Calculated properties

HSE06 predicts that a F interstitial (Fᵢ) in In₃AlAs₄ (space group P4̄3m) (ordered alloy) has a distance between F and its nearest neighbor Al in the +1 charge state of 1.79 Å and a distance between F and its nearest neighbor Al in the -1 charge state of 1.82 Å.

scalar-relativistic Hartree-Fock predicts that an isolated pair of neutral Sn and Lu atoms (lowest electronic state found, classical scattering by the repulsive part of the potential, by centre-of-mass energy) (remark: not checked against measurements) has a cross section for momentum transfer at an energy of 100 eV of 5.61 Å², a cross section for momentum transfer at an energy of 300 eV of 3.54 Å², a cross section for momentum transfer at an energy of 1000 eV of 2.01 Å² and a cross section for momentum transfer at an energy of 3000 eV of 1.13 Å².

PBEsol on r2SCAN+rVV10 geometries gives a vacuum-separated ZrO₂ (111) slab containing 5 cation planes and constructed from the non-centrosymmetric orthorhombic structure (space group Pca2_1) (polarized along c, with F⁻ adsorbates on the positive surface and fluorine substituted for oxygen on the negative, each at a coverage of 2 per 46 Å²) (remark: not checked against measurements; includes the effect of the field from its faces' net charge) a surface excess energy per unit area, averaged over the top and bottom surfaces and referenced to the crystal and free HF and H₂O at 0 K of 0.343 J m-2, a formation energy relative to bulk monoclinic P21/c and gas-phase HF and H₂O at 0 K of 150.2 meV per cation and a per-pair energy of placing charges on the bare film's surfaces by reaction with HF and elimination of H₂O (negative means energetically favourable) of -2.708 eV.

HISS predicts that interstitial H in amorphous InGaZnO4 (cooled at 270 K/ps) (168-atom sample no. 2) (remark: a learned potential made the glass; the activation energy is too high, to judge by measurements) has a long-range migration barrier from the lowest-energy site, charge state +1 of 1.39 eV.

r2SCAN with HSE06 band edges + a polaron self-interaction correction gives a La atom occupying an Y lattice site (La(Y)) in YAl₃N₄ (space group Cm) (ordered phase of the alloy, optimal growth conditions for incorporation, chemical potentials of -2.05 eV (La) and -2.89 eV (Y) relative to their elemental references) (remark: the host itself is unstable; the chemical potentials are unsure; not checked against measurements) a formation energy at the VBM for charge state +1 of 0.34 eV.

r²SCAN gives a H interstitial (Hᵢ) in W₂C (ditungsten carbide) (space group P3̄1m) (other low-energy H position, 6 W + 2 C coordination, distance to nearest ideal W site 2.10 Å) a d_min(H-W) of 2.12 Å and a d_min(H-C) of 2.42 Å.

TASK predicts that a single Si vacancy in the near-interface region of Si₃N₄ on (001)-oriented Si (in the silicon, 3.8 Å away from interface 1) (remark: one site in one model; the defect moves or rebonds away from this site; includes a wider rearrangement of the stack; the carrier is trapped on other atoms nearby; the same calculation in HSE06 missed its lab check) has an ε(0/-1) − E_VBM, Si of 0.43 eV and an ε(-1/-2) − E_VBM, Si of 0.76 eV.

HSE06 + a hydrogenic model with r2SCAN's band mass gives a Cu interstitial (Cuᵢ) in cubic zinc selenide (remark: a lower state may be missing; less sure for a partly filled d or f shell; the host's gap may be too narrow; this method missed its lab check) a trap level Et − Ev (+/0) of 2.40 eV and a trap depth Ec − Et (+/0) of 0.02 eV.

HSE06//r2SCAN+rVV10 predicts that the removal of one surface atom as Ge(g) on clean p(2×2)-reconstructed Ge(100) surface with asymmetric (buckled) dimers after uptake of 12.5 O atoms/nm² (surface unit cell of 1.28 nm²) (remark: not checked against measurements; a rebuilt layer, which a real surface needn't reach; an upper bound) has a removal energy at the easiest site found, with any ligands taken from the surface of 5.08 eV.

PBE0-D3(BJ) predicts that the gas-phase reaction CoCl2 + SiH4 → CoHCl + SiH3Cl (remark: not checked against measurements) has a reaction enthalpy ΔHr at T = 298 K of 70.4 kJ/mol and a ΔS(298 K, 1 bar) for the reaction of 18 J/(mol K).

r2SCAN on rescaled PBEsol geometries predicts that a freestanding 1.21-nm-thick (100)-oriented thin film of Co (cobalt) (space group Fm3̄m) (d = 7 ML, current parallel to [011], T = 300 K) (remark: not checked against measurements) has a ballistic Landauer conductance per width of 19.9 G₀/nm, a ballistic electrical conductance divided by cross-section area of 1.25 ×10¹⁵ S/m², a ballistic conductance per area normalized to the bulk value of 0.964, an electrical conductivity normalized to the bulk value for the same constant relaxation time of 0.924 and a ratio of majority-spin to total ballistic conductance of 46 %.

B2GP-PLYP-D3(BJ)//ωB97X-D3(BJ) gives the MoF₃ + S channel of gas-phase MoSF₃ dissociation (remark: not checked against measurements) a D_0 of 4.03 eV.

harmonic transition-state theory on optB88-vdW//rev-vdW-DF2 gives the reaction Al(CH3CH(CH2)CH3)(EtCp)* → Al(EtCp)* + CH3CH(CH2)CH3* on Al/Co-terminated CoAl(110) (remark: the same calculation in rev-vdW-DF2 missed its lab check on barriers; the program warned about an electronic state) a lg(k_fwd/s⁻¹) at 200 °C of 1.9, a lg(k_fwd/s⁻¹) at 300 °C of 3.6 and a lg(k_fwd/s⁻¹) at 400 °C of 4.9.

ωB97M-V//PBE0-D3(BJ) gives the gas-phase reaction RhCp(chd) + H2 → RhH(chd) + CpH (chd: 1,3-cyclohexadiene) (remark: not checked against measurements; the saddle lies below the separated products; oxidative addition wasn't searched) a HTS − ΣH(separated reactants) at 298 K, one step of 176.8 kJ/mol, a Gibbs free energy of activation at 298 K and 1 bar (one step, relative to separated reactants) of 210 kJ/mol, a Gibbs free energy of activation at 500 K and 1 bar (one step, relative to separated reactants) of 234 kJ/mol and a Gibbs free energy of activation at 700 K and 1 bar (one step, relative to separated reactants) of 258 kJ/mol.

r2SCAN + T-matrix and Boltzmann transport gives a Bi atom occupying a Ga lattice site (Bi(Ga)) in zincblende gallium arsenide (neutral defects, 1 × 10²⁰ cm⁻³, 300 K, RTA) (remark: this method missed its lab check) a 50% accumulation frequency of the lattice thermal conductivity of 2.4 THz and a phonon mean free path at 50% cumulative thermal conductivity of 70 nm.

optB88-vdW//r2SCAN+rVV10 predicts that methoxytrimethylsilane adsorbed on amorphous Al₂O₃ with 7.2×10¹⁴ OH/cm² (1.11 nm² surface unit cell) (remark: not checked against measurements; one patch of a glass that a learned potential made; the slab has a lower form) has an energy change on adsorption of the intact molecule (negative if bound) of -1.27 eV.